Calculations on the reaction Ca-O + HF → Ca-F + H-O of one molecule with one Ca-O bond in amorphous CaMgSi2O6 (at one 2.43 Å bond picked as typical, with the attacked Ca bonded to 7 O, and the leaving O to 1 Si and 3 Ca at angles of 105°, 110° and 117° to the bond) with transition-state theory on r2SCAN+rVV10 (remark: not checked against measurements; a learned potential made the glass; other bonds change too; no tunnelling or back reaction) yield a log10 of the prefactor in s⁻¹ (including the zero-point term, 25 °C) of 12.7, a log10 of the prefactor in s⁻¹ (including the zero-point term, 400 °C) of 13.1 and a log10 of the prefactor in s⁻¹ (including the zero-point term, 900 °C) of 13.3.

With transition-state theory on r2SCAN+rVV10, we obtain for the reaction Si-N + H2 → Si-H + H-N of one molecule with one Si-N bond in Si4O5N2 in the amorphous state (a 1.84-Å bond chosen so that both the transition state and the product are low in energy, with 3 O and 1 N on the attacked Si and 3 Si on the leaving N at 110° and 142° to the bond) (remark: not checked against measurements; a learned potential made the glass; no tunnelling or back reaction) a log10 of the prefactor in s⁻¹ (including the zero-point term, 900 °C) of 12.0.

With transition-state theory on r2SCAN+rVV10, we obtain for the reaction Si-O + HCl → Si-Cl + H-O of one molecule with one Si-O bond in glassy SiO_x at x = 1.5 (Si44O66 structural model) (one typical 1.63 Å bond, attacked Si coordination: 3 O + 1 Si, leaving O coordination: 2 Si, angle at leaving O: 146°) (remark: not checked against measurements; the glass is a bond-switching model; rough, as the saddle's unstable mode wasn't resolved; the attacked bond doesn't fully break; no tunnelling or back reaction) a log10 of the prefactor in s⁻¹ (including the zero-point term, 25 °C) of 11.6, a log10 of the rate constant in s⁻¹ (once the molecule is beside the bond, 400 °C) of 3.6, a log10 of the rate per bond in s⁻¹ (in equilibrium with the gas at 1 bar, 400 °C) of -5.5, a log10 of the prefactor in s⁻¹ (including the zero-point term, 400 °C) of 12.2, a log10 of the rate constant in s⁻¹ (once the molecule is beside the bond, 900 °C) of 7.4 and a log10 of the rate per bond in s⁻¹ (in equilibrium with the gas at 1 bar, 900 °C) of -0.9.

Calculations on the reaction Ge-Ge + H2O → Ge-OH + H-Ge of one molecule with one Ge-Ge bond in GeSe in the amorphous state (at one 2.65 Å Ge–Ge bond selected for a low-lying TS, attacked centre linked to 2 Se and 2 Ge, leaving centre to 2 Se and 2 Ge with its back bonds at 99°, 108° and 140° to that bond) with transition-state theory on r2SCAN+rVV10 (remark: not checked against measurements; a learned potential made the glass; the highest of 2 saddles; no tunnelling or back reaction) yield a log10 of the prefactor in s⁻¹ (including the zero-point term, 25 °C) of 12.8, a log10 of the rate constant in s⁻¹ (once the molecule is beside the bond, 400 °C) of 6.4, a log10 of the rate per bond in s⁻¹ (in equilibrium with the gas at 1 bar, 400 °C) of -1.7, a log10 of the prefactor in s⁻¹ (including the zero-point term, 400 °C) of 12.5, a log10 of the rate constant in s⁻¹ (once the molecule is beside the bond, 900 °C) of 8.9 and a log10 of the rate per bond in s⁻¹ (in equilibrium with the gas at 1 bar, 900 °C) of 1.3.

Calculations on the reaction Hf-N + H2 → Hf-H + H-N of one molecule with one Hf-N bond in Hf2Si2O5N2 in the amorphous state (one low-product-energy Hf–N bond of 2.05 Å, attacked Hf with 3 N and 3 O neighbours, leaving N with 1 Si and 2 Hf neighbours, bond angles of 116° and 130° to it at the leaving N) with transition-state theory on r2SCAN+rVV10 (remark: not checked against measurements; a learned potential made the glass; the attacked bond doesn't fully break; no tunnelling or back reaction) yield a log10 of the prefactor in s⁻¹ (including the zero-point term, 25 °C) of 13.5, a log10 of the prefactor in s⁻¹ (including the zero-point term, 400 °C) of 13.0 and a log10 of the prefactor in s⁻¹ (including the zero-point term, 900 °C) of 12.7.

With transition-state theory on r2SCAN+rVV10, we obtain for the reaction Si-O + CH3OH → Si-OCH3 + H-O of one molecule with one Si-O bond in amorphous Si2N2O (at one 1.63 Å bond picked for a low transition state, with the attacked Si bonded to 3 O and 1 N, and the leaving O to 2 Si at an angle of 122° to the bond) (remark: not checked against measurements; a learned potential made the glass; the attacked bond doesn't fully break; no tunnelling or back reaction) a log10 of the prefactor in s⁻¹ (including the zero-point term, 900 °C) of 13.8.

Calculations on the reaction Si-F + H2S → Si-SH + HF of one molecule with one Si-F bond in fluorosilicate glass (SiOF) with 7% F (modelled as Si36F8O68) (at one 1.58 Å bond picked as typical, with the attacked Si bonded to F at 1.58, O at 1.61, O at 1.61 and O at 1.61 Å, and the leaving F to 1 Si) with transition-state theory on r2SCAN+rVV10 (remark: not checked against measurements; the glass is a bond-switching model; no tunnelling or back reaction) yield a log10 of the prefactor in s⁻¹ (including the zero-point term, 900 °C) of 13.1.